crystal & space group & experiment & functional & remark & result \\
\hline
NaRhAs & P4/nmm & - & r2SCAN & - & density 5.87 g/cm³; energy above competing phases -19 meV/atom; cohesive energy 3.72 eV/atom; states at Fermi level 0.67 per eV per atom \\
Lu2RbOF5 & P3m1 & - & r2SCAN & - & formation energy -3.93 eV/atom \\
TiNbMn2Ga & I4mm & - & r2SCAN & - & volume 14.5 Å³/atom \\
Cr2NiS4 & C2/m & - & HSE06 & - & theoretical least direct gap 1.34 eV \\
Mg3Na2C6Cl8 & C2/m & - & r²SCAN+rVV10 & - & formation energy -1.48 eV/atom \\
Gd5O4(SeO3)2Br3 & C2/m & - & r2SCAN & - & volume 17.3 Å³/atom \\
Hg3Te2I2 & R32 & - & an optimally tuned hybrid (PBE-based) & - & tuned share of exact exchange at short range 37.2 %; spread of the Wannier function that it's tuned on 6.37 Å² \\
LiCsO & C2/m & - & a learned potential, on a structure that the potential relaxed and DFT didn't & - & volume by a learned potential, on a structure that it relaxed and DFT didn't 18.50 Å³ per atom; formation energy by a learned potential, on a structure that it relaxed and DFT didn't -1.572 eV per atom; energy above rivals by a learned potential, on a structure that it relaxed and DFT didn't 52 meV per atom \\
NpCaF6 & P-6m2 & - & r2SCAN & the magnetic order is undecided & largest atomic moment 2.54 μB; magnetisation 0.35 T; lead of parallel spins over the best other order 0.0 meV per magnetic atom \\
Sc2BiSe3Br3 & P21/m & - & r²SCAN+D4 & - & formation energy -1.50 eV/atom \\
Co4BeO5 & I-4m2 & - & r²SCAN+U & - & density 5.04 g/cm³; energy above competing phases 72 meV/atom \\
gamma-SnF2 & P41212 & SnF2 (monoclinic, C2/c): formation enthalpy = -649 kJ/mol & r²SCAN+rVV10 & - & formation energy -2.43 eV/atom \\